Calculated properties

rev-vdW-DF2 predicts that CH₃CHC(O)CHCHCCH/Mo(110) has a q_Bader(ads) of -2.40 e, a ΔWF on adsorption, 1.12 nm² per adsorbate of -0.66 eV and an ω_max of the adsorbate (harmonic) of 3009 1/cm.